First-principles data

Compound, Case, Method, Remark, Log10 of the rate constant of crossing the barrier in s⁻¹ (400 °C), Log10 of the rate constant of crossing the barrier in s⁻¹ (600 °C), Log10 of the rate constant of crossing the barrier in s⁻¹ (800 °C), Log10 of the rate constant of crossing the barrier in s⁻¹ (1000 °C)
otherwise clean Si (001)-2×1 surface with +1.5% in-plane lattice strain, "reaction H* + H* → H2(g) (recombinative desorption) at the two atoms of one dimer (Si-H and Si-H), in-plane supercell area 2.44 nm²", transition-state theory on HSE06-D3(BJ)//r2SCAN+rVV10, r2SCAN+rVV10 missed its lab check on barriers, -4.3, -0.2, 2.4, 4.1